Calculations on an ultrathin sheet of CdSe with r²SCAN (remark: doubtful) yield an ionization potential (IP) of 6.10 eV.